DFT results

Compound & System & Theory & Remark & Distance from the Sb solute to the nearest Co atom [Å] & Distance from the Sb solute to the nearest Ti atom [Å] & Distance from the Sb solute to the nearest Si atom [Å] & net atomic charge of the Sb solute (Bader) [e] & Voronoi cell volume of the Sb solute [Å3] \\
\hline
substitutional Sb on Si sites at the CoSi(001)/TiN(111) interface (B20 CoSi, Ti-terminated TiN) & most stable site, one solute atom per 1.15 nm², matched at 6:15 surface cells, rotated by 0°, TiN strained by 1.5% and -2.4% & r²SCAN & an idealized interface, with no sites tried inside the TiN; the host has moments that may be an artifact; the interface was relaxed in a higher electronic state & 2.40 & 2.79 & 2.82 & -0.09 & 13.8 \\